Formula & Case & Functional & Remark & Result \\
\hline
adsorbed layer of O atoms on W(110) & cell cross-section 1.14 nm^2 & r²SCAN+rVV10//rev-vdW-DF2 & the surface itself rearranges; lies above a mixture of thinner and denser layers in rev-vdW-DF2 & mean formation energy per adsorbate (17.6 per nm², against O2(g)) -3.61 eV \\
adlayer of ScCp on Sc/Si-terminated ScSi(010) (axes c < a < b) & cell cross-section 1.6 nm^2 & optB88-vdW//rev-vdW-DF2 & not checked against measurements & mean formation energy per adsorbate (0.6 per nm², against Sc(s), CH4(g) and H2(g)) 4.45 eV; mean formation energy per adsorbate (2.5 per nm², against Sc(s), CH4(g) and H2(g)) 3.73 eV; mean formation energy per adsorbate (3.1 per nm², against Sc(s), CH4(g) and H2(g)) 3.69 eV; mean formation energy per adsorbate (3.8 per nm², against Sc(s), CH4(g) and H2(g)) 3.75 eV; mean formation energy per adsorbate (4.4 per nm², against Sc(s), CH4(g) and H2(g)) 3.88 eV \\
CoAl(110) with a mixed Al/Co surface termination, covered by an acac adlayer & 1.6 nm² cell, acac: acetylacetonate & r²SCAN+rVV10//rev-vdW-DF2 & not checked against measurements; at best metastable in rev-vdW-DF2; the slab's lower magnetic state isn't used & mean formation energy per adsorbate (2.5 per nm², against CH4(g), H2O(g) and H2(g)) 4.06 eV \\
an adlayer of CN on Rh(111) & 1.01 nm² cell & r²SCAN+rVV10//rev-vdW-DF2 & the slab's lower magnetic state isn't used & mean formation energy per adsorbate (9.9 per nm², against CH4(g), NH3(g) and H2(g)) 3.08 eV; mean formation energy per adsorbate (10.9 per nm², against CH4(g), NH3(g) and H2(g)) 3.25 eV; mean formation energy per adsorbate (12.9 per nm², against CH4(g), NH3(g) and H2(g)) 3.54 eV; mean formation energy per adsorbate (15.9 per nm², against CH4(g), NH3(g) and H2(g)) 3.99 eV \\
SiH$_{3}$ adsorbate layer on the mixed Ni–Si termination of NiSi(010) (axis convention b < a < c) & cell cross-section 1.16 nm^2 & rev-vdW-DF2 & not checked against measurements & mean formation energy per adsorbate (3.5 per nm², against SiH4(g) and H2(g)) -0.92 eV; mean formation energy per adsorbate (4.3 per nm², against SiH4(g) and H2(g)) -0.91 eV; mean formation energy per adsorbate (5.2 per nm², against SiH4(g) and H2(g)) -0.89 eV; mean formation energy per adsorbate (6.9 per nm², against SiH4(g) and H2(g)) -0.72 eV \\
adsorbed layer of H atoms on Ir(211) & cell cross-section 1.09 nm^2 & rev-vdW-DF2 & - & mean formation energy per adsorbate (0.9 per nm², against H2(g)) -0.77 eV; mean formation energy per adsorbate (5.5 per nm², against H2(g)) -0.80 eV; mean formation energy per adsorbate (9.1 per nm², against H2(g)) -0.66 eV; mean formation energy per adsorbate (11.0 per nm², against H2(g)) -0.63 eV; mean formation energy per adsorbate (12.8 per nm², against H2(g)) -0.58 eV; mean formation energy per adsorbate (14.6 per nm², against H2(g)) -0.54 eV \\
atomic N adlayer on Si-terminated TaSi$_{2}$(10$\bar{1}$2) & cell cross-section 1.53 nm^2 & RPBE//rev-vdW-DF2 & not checked against measurements & mean formation energy per adsorbate (0.7 per nm², against N2(g)) -0.88 eV; mean formation energy per adsorbate (2.0 per nm², against N2(g)) -0.81 eV \\
an adlayer of atomic N on Ru(10-15) & 1.35 nm² cell & optB88-vdW//rev-vdW-DF2 & - & mean formation energy per adsorbate (0.7 per nm², against N2(g)) -1.10 eV; mean formation energy per adsorbate (3.0 per nm², against N2(g)) -0.91 eV; mean formation energy per adsorbate (5.9 per nm², against N2(g)) -0.74 eV; mean formation energy per adsorbate (8.9 per nm², against N2(g)) -0.49 eV; mean formation energy per adsorbate (11.8 per nm², against N2(g)) -0.25 eV \\
(10$\bar{1}$1)-oriented, nitrogen-terminated epsilon-phase TaN with an atomic oxygen overlayer & cell cross-section 1.12 nm^2 & optB88-vdW//rev-vdW-DF2 & not checked against measurements; the surface itself rearranges; may be far too high, as forms that rebuild the surface were set aside & mean formation energy per adsorbate (17.9 per nm², against O2(g)) -2.74 eV \\
OH adlayer on the Si-terminated ZrSi$_{2}$(021) surface (c < a < b) & cell cross-section 0.92 nm^2 & RPBE//rev-vdW-DF2 & not checked against measurements; lies above a mixture of thinner and denser layers in rev-vdW-DF2 & mean formation energy per adsorbate (6.6 per nm², against H2O(g) and H2(g)) -0.76 eV \\
Me-amd adlayer on Ni(111) & 0.85 nm² cell, Me-amd: N,N'-dimethylacetamidinate & r²SCAN+rVV10//rev-vdW-DF2 & not checked against measurements & mean formation energy per adsorbate (1.2 per nm², against CH4(g), NH3(g) and H2(g)) 3.42 eV; mean formation energy per adsorbate (2.4 per nm², against CH4(g), NH3(g) and H2(g)) 3.50 eV; mean formation energy per adsorbate (3.5 per nm², against CH4(g), NH3(g) and H2(g)) 3.81 eV \\
BH/Mo(111) & cell cross-section 1.2 nm^2 & rev-vdW-DF2 & - & mean formation energy per adsorbate (0.8 per nm², against BH3(g) and H2(g)) -1.81 eV; mean formation energy per adsorbate (5.8 per nm², against BH3(g) and H2(g)) -2.27 eV; mean formation energy per adsorbate (8.3 per nm², against BH3(g) and H2(g)) -2.23 eV; mean formation energy per adsorbate (11.6 per nm², against BH3(g) and H2(g)) -2.18 eV; mean formation energy per adsorbate (14.1 per nm², against BH3(g) and H2(g)) -2.01 eV; mean formation energy per adsorbate (17.5 per nm², against BH3(g) and H2(g)) -1.88 eV \\
an adlayer of CHC on Si-terminated MnP-type RhSi(011) (axes b < a < c) & 1.58 nm² cell & RPBE//rev-vdW-DF2 & not checked against measurements & mean formation energy per adsorbate (0.6 per nm², against CH4(g) and H2(g)) 3.91 eV; mean formation energy per adsorbate (2.5 per nm², against CH4(g) and H2(g)) 3.89 eV; mean formation energy per adsorbate (3.2 per nm², against CH4(g) and H2(g)) 4.06 eV; mean formation energy per adsorbate (8.8 per nm², against CH4(g) and H2(g)) 4.51 eV; mean formation energy per adsorbate (10.1 per nm², against CH4(g) and H2(g)) 4.59 eV \\
adlayer of Cp on Si-terminated HfSi(210) (axes b < c < a) & cell cross-section 2.14 nm^2 & r²SCAN+rVV10//rev-vdW-DF2 & not checked against measurements & mean formation energy per adsorbate (3.3 per nm², against CH4(g) and H2(g)) 5.34 eV; mean formation energy per adsorbate (3.7 per nm², against CH4(g) and H2(g)) 5.40 eV \\
NH adlayer on the Al/Ni-terminated NiAl(110) surface & cell cross-section 0.94 nm^2 & rev-vdW-DF2 & not checked against measurements; the surface itself rearranges; at best metastable in rev-vdW-DF2 & mean formation energy per adsorbate (13.8 per nm², against NH3(g) and H2(g)) 0.08 eV \\
an adlayer of atomic Mo on Si-terminated hexagonal MoSi2(10-11) & 1.07 nm² cell & optB88-vdW//rev-vdW-DF2 & not checked against measurements; lies above a mixture of thinner and denser layers in rev-vdW-DF2 & mean formation energy per adsorbate (16.9 per nm², against Mo(s)) 0.66 eV; mean formation energy per adsorbate (17.8 per nm², against Mo(s)) 0.65 eV \\
atomic F adlayer on Al-terminated Al$_{3}$Ta(110) & cell cross-section 1.4 nm^2 & optB88-vdW//rev-vdW-DF2 & not checked against measurements; the surface itself rearranges & mean formation energy per adsorbate (10.8 per nm², against F2(g)) -4.48 eV \\
N,N'-dimethylacetamidinate on Al$_{3}$Sc(111) with mixed Al–Sc termination & 2.03 nm² cell, Me-amd: N,N'-dimethylacetamidinate & rev-vdW-DF2 & not checked against measurements; a forced packing, past saturation & mean formation energy per adsorbate (4.4 per nm², against CH4(g), NH3(g) and H2(g)) 3.94 eV \\
overlayer of CHC on Al-terminated Al$_{3}$Ti(110) & cell cross-section 1.4 nm^2 & rev-vdW-DF2 & not checked against measurements & mean formation energy per adsorbate (0.7 per nm², against CH4(g) and H2(g)) 2.94 eV \\
an adlayer of atomic O on Al/Ir-terminated IrAl(110) & 1.02 nm² cell & RPBE//rev-vdW-DF2 & not checked against measurements; the surface itself rearranges & mean formation energy per adsorbate (8.8 per nm², against O2(g)) -2.42 eV; mean formation energy per adsorbate (9.8 per nm², against O2(g)) -2.35 eV; mean formation energy per adsorbate (11.7 per nm², against O2(g)) -2.21 eV; mean formation energy per adsorbate (13.7 per nm², against O2(g)) -2.11 eV; mean formation energy per adsorbate (15.6 per nm², against O2(g)) -2.00 eV \\
atomic nitrogen overlayer on the silicon-terminated (210) face of TiSi (unit cell with b < c < a) & cell cross-section 0.97 nm^2 & r²SCAN+rVV10//rev-vdW-DF2 & not checked against measurements; the surface itself rearranges; the thin slab's top layer has slid & mean formation energy per adsorbate (14.4 per nm², against N2(g)) -1.09 eV \\
atomic N adlayer on Si-terminated NbSi$_{2}$(10$\bar{1}$2) & cell cross-section 1.53 nm^2 & RPBE//rev-vdW-DF2 & not checked against measurements; the surface itself rearranges; lies above a mixture of thinner and denser layers in rev-vdW-DF2 & mean formation energy per adsorbate (7.8 per nm², against N2(g)) -0.42 eV; mean formation energy per adsorbate (9.8 per nm², against N2(g)) -0.35 eV \\
an adlayer of NH2 on Ni-terminated δ-Ni2Si(100) (axes b < a < c) & 1.05 nm² cell & RPBE//rev-vdW-DF2 & not checked against measurements & mean formation energy per adsorbate (1.0 per nm², against NH3(g) and H2(g)) -0.32 eV; mean formation energy per adsorbate (3.8 per nm², against NH3(g) and H2(g)) -0.15 eV; mean formation energy per adsorbate (5.7 per nm², against NH3(g) and H2(g)) -0.03 eV; mean formation energy per adsorbate (7.6 per nm², against NH3(g) and H2(g)) 0.08 eV; mean formation energy per adsorbate (9.6 per nm², against NH3(g) and H2(g)) 0.28 eV \\
layer of Ti adatoms on the Si-terminated C49-TiSi$_{2}$(021) surface (a < c < b setting) & cell cross-section 1.36 nm^2 & RPBE//rev-vdW-DF2 & not checked against measurements; the surface itself rearranges & mean formation energy per adsorbate (5.2 per nm², against Ti(s)) -0.19 eV \\